compound & symmetry & case & theory & remark & result & measured \\
\hline
GaAl$_3$BN$_5$ & Cm & - & DFT (r2SCAN) & doubtful & directional harmonic mean hole mass ⟨1/m$_h$*⟩⁻¹ 0.666 m_0 & - \\
Cd$_3$SiS$_2$F$_6$ & P-3m1 & - & GLLB-SC & - & directional harmonic mean hole mass ⟨1/m$_h$*⟩⁻¹ 1.863 m_0 & - \\
Na$_2$AlH$_5$ & P4/mmm & - & AM05 & - & directional harmonic mean hole mass ⟨1/m$_h$*⟩⁻¹ 0.942 m_0 & - \\
tungsten(VI) sulfide (WS$_3$) & Pbcn & pressure: 0.5 GPa & r2SCAN+D3(BJ) & - & directional harmonic mean hole mass ⟨1/m$_h$*⟩⁻¹ 1.920 m_0 & - \\
Li5NI2 & Immm & on the lattice of Li5NBr2 & TASK & - & directional harmonic mean hole mass ⟨1/m$_h$*⟩⁻¹ 1.928 m_0 & - \\
Sr$_2$MgI$_6$ & C2/m & - & SOGGA & - & directional harmonic mean hole mass ⟨1/m$_h$*⟩⁻¹ 0.787 m_0 & - \\
KCdGeO3F & P-6m2 & on the lattice of KSrGeO3F & DFT (r2SCAN) & doubtful & directional harmonic mean hole mass ⟨1/m$_h$*⟩⁻¹ 3.363 m_0 & - \\
C$_{12}$H$_{36}$Cl$_{12}$O$_6$S$_6$Tc$_3$ & P-1 & - & DFT (r2SCAN) & doubtful & directional harmonic mean hole mass ⟨1/m$_h$*⟩⁻¹ 5.354 m_0 & - \\
PbS & P63mc & -2% biaxial strain in the (0001) plane & r2SCAN+rVV10 & - & directional harmonic mean hole mass ⟨1/m$_h$*⟩⁻¹ 0.371 m_0; strain energy E$_s$ 3.949 meV atom⁻¹; average in-plane stress (σ$_{xx}$ + σ$_{yy}$)/2 (tensile > 0) -1.060 GPa & unstrained PbS (Fm-3m): hole mass 0.1 m_e \\
KLiSn$_4$I$_{10}$ & I422 & - & DFT (PBEsol) & - & directional harmonic mean hole mass ⟨1/m$_h$*⟩⁻¹ 1.061 m_0 & - \\
C$_{16}$H$_{12}$O$_2$Se$_9$ & P-1 & at the lattice parameters of C$_{16}$H$_{12}$O$_2$S$_9$ & r2SCAN+D3(BJ) & - & directional harmonic mean hole mass ⟨1/m$_h$*⟩⁻¹ 1.737 m_0 & - \\
C2H12Ga2N2 & P21/c & - & rMS-RPBEl & doubtful & directional harmonic mean hole mass ⟨1/m$_h$*⟩⁻¹ 2.585 m_0 & - \\